Q: What does r2SCAN give for the Ag5Al (010) surface [Cmmm, orthorhombic] (18.1 Å film) (remark: doubtful)?
A: The density of electronic states g(E) within roughly 0.2 eV on either side of the Fermi level is 0.309 states/eV per atom.

Task: estimate the r²SCAN+SOC result for the KCdBiCl6 (11-20) surface [P312, trigonal] (3.5 Å film) (remark: doubtful: it includes the strain energy of another functional's geometry).
Answer: surface energy per unit area 0.2 J/m2